Calculated properties

| formula | case | functional | remark | +1/0 trap level above the valence band edge of amorphous InGaZnO4 [eV] |
|---|---|---|---|---|
| interstitial O near the interface of amorphous SiO2 on amorphous InGaZnO4 (model 2) | 1.9 Å into the amorphous SiO2 from interface 2, bonded to 1 O at charge +1, bonded to 1 In + 1 Si at charge -2 | r²SCAN | one site in one model; the same calculation in HSE06 missed its lab check | 0.42 |